1T-HfS2 (P-3m1), +2% uniaxial strain along [11-20], other dimensions held; LDA; calculated Eg: 0.63 eV [measured: unstrained HfS2 (P-3m1): band gap 1.96 eV (indirect)]